Calculated properties

| Crystal | Space group | System | Functional | Remark | Result |
|---|---|---|---|---|---|
| AsBa2 | Fm-3m | - | SOGGA | - | near-Fermi-level density of states (DOS, window half-width ≈ 0.4 eV) 0.779 states/eV per atom |
| CN2Nb3 | P-6m2 | neutral vacancy on the C sublattice, 48-site supercell | r2SCAN+SOC | - | near-Fermi-level density of states (DOS, window half-width ≈ 0.4 eV) 0.364 states/eV per atom |
| Br2Cl4Ta2Zn | C2/m | - | rev-vdW-DF2 | doubtful: the average over energy may be far from the value at the Fermi level itself, and can even change the other way | near-Fermi-level density of states (DOS, window half-width ≈ 0.4 eV) 0.336 states/eV per atom |
| hafnium disilicide | C2/c | Sn-on-Si substitution (next to 4 Hf and 4 Si), 1/20 substitution | vdW-DF2 | - | near-Fermi-level density of states (DOS, window half-width ≈ 0.4 eV) 0.274 states/eV per atom |
| HfSi6TaV | P2 | - | r2SCAN+SOC | - | near-Fermi-level density of states (DOS, window half-width ≈ 0.4 eV) 0.272 states/eV per atom |
| Cd5Se8Sn3 | R-3m | - | DFT (r2SCAN) | - | near-Fermi-level density of states (DOS, window half-width ≈ 0.4 eV) 0.141 states/eV per atom |
| YHfGe | P4/nmm | neutral Hf vacancy, 24-atom cell | hybrid DFT (HSE06) | - | near-Fermi-level density of states (DOS, window half-width ≈ 0.4 eV) 0.602 states/eV per atom |
| Au8Ir | I4/mmm | Cu-on-Au substitution (next to 11 Au and 1 Ir), doped with 12.5% copper | vdW-DF-cx | - | near-Fermi-level density of states (DOS, window half-width ≈ 0.4 eV) 0.546 states/eV per atom |
| CoNi2Si4Ti2 | P3m1 | neutral Ni antisite on the Co site, 36-site supercell | DFT (LDA) | - | near-Fermi-level density of states (DOS, window half-width ≈ 0.4 eV) 0.308 states/eV per atom |
| GePtSc | Pnma | - | hybrid DFT (HSE06) | - | near-Fermi-level density of states (DOS, window half-width ≈ 0.4 eV) 0.309 states/eV per atom |
| As2GaPd7Te2 | I4/mmm | I-on-Te substitution, 1/4 substitution | r2SCAN-L | - | near-Fermi-level density of states (DOS, window half-width ≈ 0.4 eV) 0.387 states/eV per atom |
| S5Sc6Se | C2/m | - | hybrid DFT (HSE06) | - | near-Fermi-level density of states (DOS, window half-width ≈ 0.4 eV) 0.387 states/eV per atom |
| CaP2Pt7Sb2 | I4/mmm | neutral Sb antisite on the Pt site (6-fold site), 24-site supercell | hybrid DFT (HSE06) | doubtful: the average over energy may be far from the value at the Fermi level itself, and can even change the other way | near-Fermi-level density of states (DOS, window half-width ≈ 0.4 eV) 0.304 states/eV per atom |
| Au5Ni3 | Cmmm | Cd-on-Au substitution (site 1 of 3), 1/20 substitution | DFT (PBEsol) | - | near-Fermi-level density of states (DOS, window half-width ≈ 0.4 eV) 1.345 states/eV per atom; net spin magnetic moment per cell 0.000 Bohr magnetons; maximum local spin moment 0.000 Bohr magnetons |
| Ag2MgPt5 | C2/m | neutral B interstitial defect, 32-site supercell | vdW-DF3-opt2 | - | near-Fermi-level density of states (DOS, window half-width ≈ 0.4 eV) 0.623 states/eV per atom |
| Ge4Si9Sn | R3m | neutral Si antisite on the Ge site (next to 1 Si and 3 Sn), 42-site supercell | r2SCAN-L | - | near-Fermi-level density of states (DOS, window half-width ≈ 0.4 eV) 0.060 states/eV per atom |
| AuCu4La | F-43m | Pt-on-Au substitution, 1/4 substitution | DFT (PBEsol) | - | near-Fermi-level density of states (DOS, window half-width ≈ 0.4 eV) 0.468 states/eV per atom |
| GaIn5Y6 | C2/m | - | DFT (r2SCAN) | - | near-Fermi-level density of states (DOS, window half-width ≈ 0.4 eV) 0.525 states/eV per atom |
| HfMo2N4Nb | P3m1 | neutral Nb antisite on the Hf site, 32-site supercell | HSE03 | - | near-Fermi-level density of states (DOS, window half-width ≈ 0.4 eV) 0.407 states/eV per atom |
| Au5In6Sb4 | P1 | Pb-on-In substitution (site 5 of 6), 1/12 substitution | r2SCAN-L | - | near-Fermi-level density of states (DOS, window half-width ≈ 0.4 eV) 0.378 states/eV per atom |
| AlB2-type niobium diboride | - | - | DFT (PBEsol) | - | near-Fermi-level density of states (DOS, window half-width ≈ 0.4 eV) 0.322 states/eV per atom |
| L1₂-ordered AgPt3 | - | Ca-on-Ag substitution, 1/8 substitution | DFT (r2SCAN) | - | near-Fermi-level density of states (DOS, window half-width ≈ 0.4 eV) 0.798 states/eV per atom |
| FeNb6Sn | Pm-3 | Sb-on-Sn substitution, 1/4 substitution | r2SCAN+rVV10 | doubtful: the cells may be in different spin or electronic states, so their differences needn't come from the stated change | near-Fermi-level density of states (DOS, window half-width ≈ 0.4 eV) 0.920 states/eV per atom |
| Pd5ScSi | P4/mmm | neutral vacancy on the Pd sublattice (12-fold site), 28-site supercell | r2SCAN+SOC | - | near-Fermi-level density of states (DOS, window half-width ≈ 0.4 eV) 0.204 states/eV per atom |
| Co2HfP2 | P-3m1 | neutral vacancy on the Hf sublattice, 30-site supercell | hybrid DFT (HSE06) | - | near-Fermi-level density of states (DOS, window half-width ≈ 0.4 eV) 0.456 states/eV per atom |
| D022 Pd3Ta | - | Y-on-Pd substitution (site 2 of 2), 1/27 substitution | DFT (r2SCAN) | - | near-Fermi-level density of states (DOS, window half-width ≈ 0.4 eV) 0.491 states/eV per atom |
| Hf3TiIn | Cmcm | - | DFT (LDA) | - | near-Fermi-level density of states (DOS, window half-width ≈ 0.4 eV) 1.042 states/eV per atom |
| AuGaSc | P-62m | - | vdW-DF-C09 | - | near-Fermi-level density of states (DOS, window half-width ≈ 0.4 eV) 0.355 states/eV per atom |
| Co8Al7W | I4/mmm | close pair | DFT (PBEsol) | - | near-Fermi-level density of states (DOS, window half-width ≈ 0.4 eV) 0.585 states/eV per atom; spin polarization P close to the Fermi level 27.34 %; net spin magnetic moment per cell 6.521 Bohr magnetons; maximum local spin moment 0.535 Bohr magnetons; E(pair) − E(isolated defects) -0.151 eV |
| TiVGe | P4/nmm | Sn substituting for Ge, 1 in 8 | DFT (LDA) | - | near-Fermi-level density of states (DOS, window half-width ≈ 0.4 eV) 0.649 states/eV per atom |
| BaGe2Ru2 | Fddd | neutral Ru antisite on the Ge site, 30-site supercell | hybrid DFT (HSE06) | - | near-Fermi-level density of states (DOS, window half-width ≈ 0.4 eV) 0.280 states/eV per atom |
| AgAu2Sn | P4/mmm | neutral Au antisite on the Ag site, 32-site supercell | DFT (r2SCAN) | - | near-Fermi-level density of states (DOS, window half-width ≈ 0.4 eV) 0.285 states/eV per atom |